Calculated properties

| crystal | space group | theory | result |
|---|---|---|---|
| Ir₃Te₄Se₂ | C2/m, #12 | DFT (r2SCAN) | C46 5.2 GPa |
| V₅RhSi₂ | P4̄m2, #115 | DFT (r2SCAN) | C11 388 GPa; C12 146 GPa; C13 118 GPa; C33 465 GPa; C44 119 GPa; C66 129 GPa |